DFT results

| formula | case | theory | remark | result |
|---|---|---|---|---|
| butanal adsorbed on Ru(0001), with a quarter layer of O in hcp hollows (2×2) | molecularly adsorbed at 0.99 per nm² | rev-vdW-DF2 | not checked against measurements | adsorption energy, negative when adsorption is favourable -1.17 eV |
| NH3* on Mo(110) with C5H5 preadsorbed at 2.3 nm⁻² | supercell area of 1.75 nm² | RPBE//rev-vdW-DF2 | the same calculation in rev-vdW-DF2 missed its lab check on clean surfaces | surface binding energy of the adsorbate, Eb (negative if bound) -0.14 eV |
| SiH3N(C(CH3)(NCH3))(CH3) adsorbed on Si-terminated NiSi2(111) | - | RPBE//rev-vdW-DF2 | the same calculation in rev-vdW-DF2 missed its lab check | surface binding energy of the adsorbate, Eb (negative if bound) 0.34 eV; energy of formation from CH4(g), NH3(g), SiH4(g) and H2(g) 5.61 eV |
| WOF4 adsorbed on W(110) | - | optB88-vdW//rev-vdW-DF2 | the same calculation in rev-vdW-DF2 missed its lab check | surface binding energy of the adsorbate, Eb (negative if bound) -2.90 eV; formation energy referenced to solid W and gas-phase HF, H2O and H2 -5.41 eV |
| NH3 on hydroxylated wz-ZnO(0001) with 5.6 nm⁻² bridging OH | molecularly adsorbed at 0.92 per nm² | RPA+rSE@PBEsol//r2SCAN+rVV10 | not checked against measurements; the slab has an unscreened polarization field; a bond of the surface opens | adsorption energy, negative when adsorption is favourable -0.96 eV |
| O3/β-Si3N4(0001) with 6.0 OH and 6.0 NH per nm² | molecularly adsorbed at 0.67 per nm² | HSE06-D3//r2SCAN+rVV10 | not checked against measurements; the gap nearly closes, so it's sensitive to the cell and method; the surface is metastable, as it has a lower form | adsorption energy, negative when adsorption is favourable -0.25 eV |
| ZnEt2 adsorbed on TiN(111), with a full layer of O in the places of the next N, and H on one O in three | coverage 0.62 per nm², intact | rev-vdW-DF2 | not checked against measurements; an idealized termination | adsorption energy, negative when adsorption is favourable -0.59 eV |
| RuCp2 adsorbed on amorphous Al2O3 with 7.2 F per nm² | molecularly adsorbed at 0.90 per nm² | ωB97M-V//r2SCAN+rVV10 | not checked against measurements; one small patch, and a learned potential made the glass; the surface is metastable, as it has a lower form | adsorption energy, negative when adsorption is favourable -1.03 eV |
| hexafluoroacetylacetone (enol) adsorbed on bare Co(0001) | molecularly adsorbed at 0.68 per nm² | vdW-DF2 | the same calculation in r2SCAN+rVV10 missed its lab check | adsorption energy, negative when adsorption is favourable -0.38 eV |
| SnCl4 on an unpassivated Si(100) wafer surface, p(2×2) with buckled dimers | molecularly adsorbed at 0.85 per nm² | RPBE-D3//r2SCAN+rVV10 | the same calculation in r2SCAN+rVV10 missed its lab check; partly dissociated, with a bond stretched by over 18%; at best metastable, as a reacted form is lower in r2SCAN+rVV10 | adsorption energy, negative when adsorption is favourable -3.88 eV |
| HCl surface species on an Al3Ta(110) slab with aluminum termination | - | r2SCAN+rVV10//rev-vdW-DF2 | the same calculation in rev-vdW-DF2 missed its lab check | surface binding energy of the adsorbate, Eb (negative if bound) -0.27 eV |
| CH4 on the pristine bixbyite In2O3 (111) surface | molecularly adsorbed at 0.56 per nm² | r2SCAN+rVV10 | - | adsorption energy, negative when adsorption is favourable -0.32 eV |
| Si(OEt)4 adsorbed on bare cubic TaN(100), distorted | molecularly adsorbed at 0.65 per nm² | vdW-DF2 | the same calculation in r2SCAN+rVV10 missed its lab check; the thin slab distorts; the surface is metastable, as it has a lower form | adsorption energy, negative when adsorption is favourable -2.44 eV |
| CH3C(CH2)CCH on CsCl-structured RuSi(110), mixed Ru/Si termination | - | r2SCAN+rVV10//rev-vdW-DF2 | the same calculation in rev-vdW-DF2 missed its lab check | surface binding energy of the adsorbate, Eb (negative if bound) -2.71 eV; ΔE_form (ref. CH4(g) and H2(g)) 5.48 eV |
| CH3F adsorbed on Si-terminated PtSi(011) (axes b < a < c) | - | RPBE//rev-vdW-DF2 | the same calculation in rev-vdW-DF2 missed its lab check | surface binding energy of the adsorbate, Eb (negative if bound) 0.08 eV; energy of formation from CH4(g), HF(g) and H2(g) 1.29 eV |
| MoOCl2(ads) on Si-terminated t-MoSi2(112) (O precoverage = 12.1 nm⁻²) | supercell area of 1.24 nm² | rev-vdW-DF2 | this method missed its lab check on clean surfaces; the surface itself rearranges; the layer rearranges into a higher form than its reference, and a lower one may exist; an adsorbed state may be short-lived; the layer has a lower arrangement that the search missed; may include a further rebuilding of the surface | surface binding energy of the adsorbate, Eb (negative if bound) -1.28 eV; adsorption energy difference from the bare surface (positive if weaker) 2.80 eV |